Simulation summary

HSE06-D3(BJ)//r2SCAN+rVV10 gives the reaction Al* + F* + SiH4(g) → AlH* + SiH3F(g) at a top Al atom (originally bonded to 3 O and 3 F) on fluorinated (0001)-oriented alpha-phase Al2O3, fluorine areal density 15.3×10¹⁴ cm⁻² (surface area of 1.37 nm² per cell) (remark: not checked against measurements) a reaction energy of the ligand's uptake of 0.92 eV.
ωB97M-V//r2SCAN+rVV10 gives the reaction Al(HCOO)* + F* + HCOOH(g) → Al(HCOO)2* + HF(g) at a top Al atom (originally bonded to 5 F) on amorphous AlF3 model (surface area of 1.39 nm² per cell) (remark: not checked against measurements; a state may be metastable; one site of one small amorphous model) a reaction energy of the ligand's uptake of 0.31 eV.
RPBE//r2SCAN+rVV10 predicts that the reaction Hf(OCH3)* + F* + Si(CH3)3(OCH3)(g) → Hf(OCH3)2* + SiF(CH3)3(g) at a top Hf atom (originally bonded to 5 F and 1 O) on amorphous HfO2 (6.7 F nm⁻²) (surface area of 1.19 nm² per cell) (remark: not checked against measurements; one patch of a glass that a learned potential made; the surface is metastable, as it has a lower form) has a reaction energy of the ligand's uptake of -0.22 eV.